{"compound": "cubic perovskite RbMgF3", "space_group": "Pm-3m", "method": "DFT (r2SCAN)", "density [g/cm³]": 4.14, "energy above competing phases [meV/atom]": -17, "cohesive energy [eV/atom]": 4.56}
{"compound": "CsNiBr3", "space_group": "No. 221", "method": "r²SCAN+rVV10", "density [g/cm³]": 5.20, "energy above competing phases [meV/atom]": 77, "cohesive energy [eV/atom]": 3.23}
{"compound": "ZrCd", "space_group": "No. 129", "method": "DFT (r2SCAN)", "volume [Å³/atom]": 21.8}
{"compound": "LaHf2NbO8", "space_group": "P2", "system": "no spin", "method": "DFT (r2SCAN)", "energy of formation [eV/atom]": -3.54}
{"compound": "ilmenite TiSnO3", "method": "r²SCAN+rVV10", "energy of formation [eV/atom]": -2.59}
{"compound": "NaFeF4", "space_group": "No. 5", "method": "r²SCAN+rVV10", "net moment [μB/atom]": 0.28}
{"compound": "FeBe2Al2", "space_group": "No. 12", "method": "DFT (r2SCAN)", "energy of formation [eV/atom]": 0.05}
{"compound": "SrLaCuFeO5", "space_group": "No. 25", "method": "hybrid DFT (HSE06)", "band gap by HSE06 [eV]": 2.76}
{"compound": "RbSc2SbS5", "space_group": "No. 12", "method": "r²SCAN+rVV10", "energy of formation [eV/atom]": -1.60}
{"compound": "Sc2TiBe3", "space_group": "No. 194", "method": "DFT (r2SCAN)", "net moment [μB/atom]": 0.00}
{"compound": "Cs2MnBr5", "space_group": "P4/mmm", "method": "r²SCAN+U+rVV10", "density [g/cm³]": 4.03, "energy above competing phases [meV/atom]": 33}
{"compound": "FeCH3PO3·H2O", "space_group": "No. 7", "method": "a test of r²SCAN+rVV10's magnetic order (no splitting calculated)", "mean altermagnetic splitting in HSE06 [eV]": 0.000}
{"compound": "Ni3Te2", "space_group": "No. 11", "method": "DFT (PBE)", "net moment [μB/atom]": 0.00}
{"compound": "MnU2O2Se3", "space_group": "No. 139", "method": "DFT (r2SCAN)", "energy of formation [eV/atom]": -2.22}
{"compound": "Cs3TlF6", "space_group": "No. 225", "method": "hybrid DFT (HSE06)", "computed band gap [eV]": 5.60}
{"compound": "Na2ThTeO6", "space_group": "P21", "method": "DFT (r2SCAN)", "energy of formation [eV/atom]": -2.32}
{"compound": "Sr3SeCl4", "space_group": "No. 11", "method": "DFT (PBE)", "energy of formation [eV/atom]": -2.39}
{"compound": "gamma-LiBO2", "method": "an optimally tuned hybrid (PBE-based)", "computed excess of the least direct gap over the band gap, by the optimally tuned hybrid [eV]": 0.07, "tuned share of exact exchange at short range [%]": 36.0, "spread of the Wannier function that it's tuned on [Å²]": 1.82}
{"compound": "Tl3Cd2AsI4", "space_group": "P-4m2", "method": "hybrid DFT (HSE06)", "computed least direct gap [eV]": 1.36}
{"compound": "NpAuSn", "space_group": "F-43m", "method": "r²SCAN+rVV10", "volume [Å³/atom]": 26.1}
{"compound": "NaGd2F7", "space_group": "No. 71", "method": "DFT (PBE)", "computed least direct gap [eV]": 4.21}
{"compound": "C14 Ta2Ni3Si", "method": "DFT (r2SCAN)", "shear modulus [GPa]": 130, "Young's modulus [GPa]": 330}
{"compound": "C3N", "space_group": "No. 166", "method": "DFT (r2SCAN)", "density [g/cm³]": 2.39, "energy above competing phases [meV/atom]": 241, "cohesive energy [eV/atom]": 6.67, "states at Fermi level [per eV per atom]": 0.028}
{"compound": "Li3AcI6", "space_group": "No. 5", "method": "r²SCAN+rVV10", "energy of formation [eV/atom]": -1.50}